DFT results

With r²SCAN+rVV10, we obtain for La4BiAsTe2 [P2/m] a volume of 33.4 Å³/atom. With r²SCAN+rVV10, we obtain for NaLaIn2Cl6 [No. 146] a volume of 30.4 Å³/atom. With r2SCAN, we obtain for Hf2BiAs [No. 194] a volume of 22.4 Å³/atom. With r2SCAN, we obtain for Ca3TeO4Br2 [Amm2] a volume of 19.1 Å³/atom. Calculations on MnMoS4 [No. 35] with r²SCAN+rVV10 yield a volume of 17.7 Å³/atom. Calculations on CoPtTe4 [No. 12] with r²SCAN+rVV10 yield a volume of 23.8 Å³/atom. With r²SCAN+U, we obtain for NaSr3UO6 [R-3c] a volume of 16.0 Å³/atom. Calculations on RbPaN2 [No. 166] with r2SCAN yield a volume of 18.9 Å³/atom. Calculations on TiFe22B6 [No. 225] with r2SCAN yield a volume of 10.5 Å³/atom. Calculations on Mg3HfPt12 [P4/mmm] with r2SCAN yield a volume of 15.4 Å³/atom. Calculations on Rb2InVBr6 [No. 87] with r²SCAN+U+rVV10 yield a volume of 31.7 Å³/atom. With r2SCAN, we obtain for V6CoAs [No. 200] a volume of 12.8 Å³/atom. With r2SCAN, we obtain for La3Pt7Ga4 [C2/m] a volume of 19.3 Å³/atom. With r2SCAN, we obtain for CaLa3Si8 [No. 115] a volume of 21.6 Å³/atom. Calculations on Rb2CrBr4Cl2 [Cmme] with r²SCAN+U+rVV10 yield a volume of 28.7 Å³/atom. Calculations on Sr3(SeO3)2Cl2 [No. 5] with r2SCAN yield a volume of 18.8 Å³/atom. Calculations on CaCu2As2 [No. 139] with r2SCAN yield a volume of 17.8 Å³/atom. With r²SCAN+rVV10, we obtain for Cs6Au2I2Cl [No. 12] a volume of 53.9 Å³/atom. With r2SCAN, we obtain for Fe2NiPt [No. 119] a volume of 12.7 Å³/atom. Calculations on Li2PbO3 [No. 15] with r2SCAN yield a volume of 10.8 Å³/atom. With r2SCAN, we obtain for CeCu2NpO2S2 [No. 99] a volume of 16.2 Å³/atom. Calculations on Li2SrPbSb2 [No. 164] with r²SCAN+rVV10 yield a volume of 26.4 Å³/atom. Calculations on K3Bi2NpTe6 [No. 12] with r²SCAN+rVV10 yield a volume of 36.6 Å³/atom. With r²SCAN+rVV10, we obtain for BaGaSb [P3m1] a volume of 31.8 Å³/atom.